First-principles data

At the DFT (PBEsol) level, CGaHf2 [R-3m, No. 166] (under uniaxial strain of +1.5% in the [11-20] direction, other dimensions fixed) shows a lowest optical phonon frequency at Γ (imaginary shown as negative) of 114.5 1/cm. At the rVV10 level, S2SeTeW2 [Cm, No. 8] (-0.5% strain applied along the [001] axis) shows a lowest optical phonon frequency at Γ (imaginary shown as negative) of 19.62 1/cm. According to DFT (PBEsol), hexagonal MoP (+3% biaxial strain in (11-20), no Poisson relaxation) has a lowest optical phonon frequency at Γ (imaginary shown as negative) of 359.4 1/cm. According to PET-OMAD-S (machine-learned potential), CaGa2Zn [R-3m, No. 166] has a lowest optical phonon frequency at Γ (imaginary shown as negative) of 61.52 1/cm. According to r2SCAN meta-GGA, As2CaSrZn [Cmc2_1, No. 36] (+1.6% (100) biaxial strain) has a lowest optical phonon frequency at Γ (imaginary shown as negative) of 78.03 1/cm. According to DFT (PBEsol), CGe3Si2Sn2 [Amm2, No. 38] (P = 4 GPa) has a lowest optical phonon frequency at Γ (imaginary shown as negative) of 31.04 1/cm. At the DFT (PBEsol) level, Co4PtNi [P6/mmm] (at 9 GPa) shows a lowest optical phonon frequency at Γ (imaginary shown as negative) of 51.02 1/cm. According to HSE06+D3(BJ), FNO [P2_12_12_1, No. 19] (remark: doubtful: it relaxed to a cell whose proportions differ from the given one's by over 8%) has a lowest optical phonon frequency at Γ (imaginary shown as negative) of 31.58 1/cm. According to DFT (PBEsol), Be2PN3 [Cmc21] (+0.75% uniaxial strain along [001]) has a lowest optical phonon frequency at Γ (imaginary shown as negative) of 314.5 1/cm, an ε_∞ (isotropic average) of 4.687 and a directionally averaged long-wavelength refractive index of 2.165. At the DFT (PBEsol) level, C3HfNbTa [P-3m1, No. 164] shows a lowest optical phonon frequency at Γ (imaginary shown as negative) of 81.47 1/cm, a ρ_ph(300 K) in the ab plane of 22.71 μΩ·cm, a phonon resistivity ρ_ph parallel to c at T = 300 K of 23.77 μΩ·cm, a λ_e-ph of 0.585 and a conduction-electron mean free path at 300 K of 5.283 nm. At the PET-OMAD-S (machine-learned potential) level, B2Re [R-3m, No. 166] (+1.6% biaxial strain in (10-10), no Poisson relaxation) shows a lowest optical phonon frequency at Γ (imaginary shown as negative) of 84.31 1/cm. According to MACE-MPA-0 (machine-learned potential), 3R-CuInO2 has a lowest optical phonon frequency at Γ (imaginary shown as negative) of 112.0 1/cm. At the DFT (PBEsol) level, KLaSe2 [R-3m, No. 166] shows a lowest optical phonon frequency at Γ (imaginary shown as negative) of 93.18 1/cm, a mean phonon thermal conductivity κ_ph at a temperature of 300 K of 3.556 W/m·K, a 300 K lattice thermal conductivity (LTC) transverse to the c axis of 4.583 W/m·K, a lattice thermal conductivity in the c direction at 300 K of 1.503 W/m·K and an isotropic average of the lattice thermal conductivity tensor at 300 K in the absence of isotopic disorder of 3.624 W/m·K. At the DFT-LDA level, Ba2H3Br [P-3m1] (on the lattice of Ba2H3I) shows a lowest optical phonon frequency at Γ (imaginary shown as negative) of 65.30 1/cm, an ε_∞ (isotropic average) of 4.578, a directionally averaged long-wavelength refractive index of 2.140 and a birefringence (n_e − n_o) of -0.156. At the DFT (PBEsol) level, NbVW2 [P4/mmm, No. 123] shows a lowest optical phonon frequency at Γ (imaginary shown as negative) of 110.6 1/cm, a ρ_ph(300 K) in the ab plane of 5.525 μΩ·cm, a phonon resistivity ρ_ph parallel to c at T = 300 K of 6.047 μΩ·cm, a λ_e-ph of 0.309 and a conduction-electron mean free path at 300 K of 12.37 nm. According to r2SCAN meta-GGA, YCo2NiB [P4/mmm] has a lowest optical phonon frequency at Γ (imaginary shown as negative) of 75.41 1/cm. At the PET-OMat-S (machine-learned potential) level, Cu2InSb2 [P-3m1, No. 164] (remark: doubtful: it relaxed to a cell whose proportions differ from the given one's by over 8%) shows a lowest optical phonon frequency at Γ (imaginary shown as negative) of 58.18 1/cm. At the PET-MAD-S 1.6 (machine-learned potential) level, FrNiH [Cmcm] (on the lattice of FrPdH) shows a lowest optical phonon frequency at Γ (imaginary shown as negative) of -35.26 1/cm. At the DFT (PBEsol) level, CuO2Sr [Cmcm, No. 63] (P = 2.5 GPa) shows a lowest optical phonon frequency at Γ (imaginary shown as negative) of 79.15 1/cm. According to PET-OMat-S (machine-learned potential), ZrV4Mo3 [P4/mmm] has a lowest optical phonon frequency at Γ (imaginary shown as negative) of 111.2 1/cm. At the DFT (PBEsol) level, GeIn2S [R-3m, No. 166] (at the lattice parameters of In2SiS) shows a lowest optical phonon frequency at Γ (imaginary shown as negative) of 90.97 1/cm. At the DFT (PBEsol) level, α-Ti [P6_3/mmc, No. 194] (+1.2% (10-10) biaxial strain) shows a lowest optical phonon frequency at Γ (imaginary shown as negative) of 124.7 1/cm. At the DFT (PBEsol) level, NbZrCGe [P-6m2] shows a lowest optical phonon frequency at Γ (imaginary shown as negative) of 91.68 1/cm, a ρ_ph(300 K) in the ab plane of 36.62 μΩ·cm, a phonon resistivity ρ_ph parallel to c at T = 300 K of 69.99 μΩ·cm, a λ_e-ph of 0.681 and a conduction-electron mean free path at 300 K of 3.614 nm. According to HSE06 hybrid DFT, BaMgPd2Zn2 [P-3m1, No. 164] (+1% biaxial strain in (11-20), no Poisson relaxation) has a lowest optical phonon frequency at Γ (imaginary shown as negative) of 54.30 1/cm.